Simulation summary

r2SCAN+rVV10 run on a-HfO2 slab with 6.7 surface OH per nm², reaction [C2H5O]* + Ru(tmm)(CO)3 → [C2H5O]Ru(tmm)(CO)2* + CO (Ru(tmm)(CO)3 = tricarbonyl(trimethylenemethane)ruthenium) at a full inhibitor layer of ethanol (bound by EtOH + OH* → C2H5O* + H2O; 5.9 per nm²), less one molecule per cell,, 1.19 nm² supercell (remark: not checked against measurements; one patch of a glass that a learned potential made) finished: reaction energy before product desorption, relative to the separated reactants = 1.60 eV, ΔEr for non-interacting reactants going to non-interacting products = 2.00 eV
optB88-vdW//rev-vdW-DF2 run on reaction of adsorbed AlH3Cl with adsorbed Cu to form adsorbed AlH2Cl and adsorbed CuH on the Al-terminated (001) surface of θ-phase CuAl2 (remark: this method puts whole depositions too far uphill; the surface itself rearranges) finished: reaction energy with each species adsorbed separately = 0.07 eV
RPBE//rev-vdW-DF2 run on *SiF4 → *SiF3 + *F over Ir(111) (remark: not checked against measurements) finished: reaction energy with each species adsorbed separately = 0.77 eV
r2SCAN+rVV10//rev-vdW-DF2 run on the reaction Al(CH2CHCH2)(CH3)2* → Al(CH2CHCH2)(CH3)* + CH3* on Al/Co-terminated CoAl(110) (remark: this method puts whole depositions too far uphill; a bond is so stretched that an adsorbate may be little more than its pieces; the slab's lower magnetic state isn't used) finished: reaction energy with each species adsorbed separately = -0.71 eV
RPBE//rev-vdW-DF2 run on *RhI2 → *RhI + *I over Rh(111) (remark: this method puts whole depositions too far uphill) finished: reaction energy with each species adsorbed separately = 0.23 eV
rev-vdW-DF2//r2SCAN+rVV10 run on clean (110) surface of tungsten, reaction Ru(EtCp)2 → C14H17Ru* + H* (by C-H scission; Ru(EtCp)2 = bis(ethylcyclopentadienyl)ruthenium) at a full inhibitor layer of butanethiol (bound by BuSH → C4H9* + S* + ½ H2; 2.7 per nm²), less one molecule per cell,, 1.48 nm² supercell (remark: not checked against measurements; a spectator ligand has slipped on or left its metal; no path to this product was searched) finished: reaction energy before product desorption, relative to the separated reactants = -1.70 eV
r2SCAN+rVV10 run on Si(001)-(2×1) with all other surface sites capped by H, reaction SiCl3* + H* → SiCl2* + HCl(g) (elimination from an adsorbed fragment; the group's Cl leaves with the other site's H, and its Si atom bonds to that site) at the two atoms of one dimer (Ge-SiCl3 and Ge-H), 2.36 nm² surface cell (remark: not checked against measurements) finished: net reaction energy to the desorbed, separated products = 2.14 eV, reaction energy with products still adsorbed = 1.90 eV, E_des of the gaseous product = 0.24 eV
RPBE//rev-vdW-DF2 run on surface reaction CCH2CHC(ads) + O(ads) → CCHCHC(ads) + OH(ads) on Ru(0001) (remark: not checked against measurements) finished: reaction energy with each species adsorbed separately = 0.38 eV
r2SCAN+rVV10 run on a-SiO2 slab with 4.1 surface OH per nm², reaction PH3 → PH2* + H* (with the H going to the surface's O, opening one of the surface's Si-O bonds), 1.45 nm² supercell (remark: not checked against measurements; one patch of a glass that a learned potential made; the slab has a lower form) finished: reaction energy before product desorption, relative to the separated reactants = 0.66 eV
r2SCAN+rVV10//rev-vdW-DF2 run on surface reaction SiH3SiH(a) → SiH3(a) + SiH(a) over Ni-terminated Ni2Si(100) (δ phase, axes b < a < c) (remark: not checked against measurements) finished: reaction energy with each species adsorbed separately = -0.58 eV
RPBE//rev-vdW-DF2 run on the reaction MoOI2* → MoOI* + I* on Mo(321) (remark: this method puts whole depositions too far uphill; a bond is so stretched that an adsorbate may be little more than its pieces) finished: reaction energy with each species adsorbed separately = -0.40 eV
ωB97M-V//r2SCAN+rVV10 run on hydroxylated α-Al2O3(0001), with 15.3 bridging OH per nm², etch step *Al + *OH + HCl(g) + H2O(g) → *Al-Cl + H2O(g) + H2O(g) (HCl turning OH into H2O, with H2O as the proton's relay), 1.37 nm² cell (remark: not checked against measurements) finished: energy change of reaction, separated reactants to products after desorption = 0.32 eV, energy of the adsorbed product state with respect to the separated reactants = -0.71 eV, desorption energy of the two gaseous products together = 1.03 eV
RPBE//rev-vdW-DF2 run on AlH3(N(CH3)3)* → AlH2(N(CH3)3)* + H* on Ni(111) (remark: this method puts whole depositions too far uphill) finished: reaction energy with each species adsorbed separately = -0.21 eV
ωB97M-V//r2SCAN+rVV10 run on amorphous WO3 with 4.1 OH/nm² (model of the native oxide on W), reaction Ru(tmm)(CO)3 → C7H5O3Ru* + H* (by C-H scission; Ru(tmm)(CO)3 = tricarbonyl(trimethylenemethane)ruthenium), 1.46 nm² supercell (remark: not checked against measurements; one patch of a glass that a learned potential made) finished: reaction energy before product desorption, relative to the separated reactants = 0.68 eV
optB88-vdW//rev-vdW-DF2 run on the reaction CH2NC* → CH2* + CN* on N-terminated ε-TaN(10-11) (remark: not checked against measurements) finished: reaction energy with each species adsorbed separately = -0.86 eV
rev-vdW-DF2 run on formation of MoBr* and N* from MoNBr* on the Mo/N-terminated β-Mo2N(001) slab (remark: this method puts whole depositions too far uphill) finished: reaction energy with each species adsorbed separately = 0.46 eV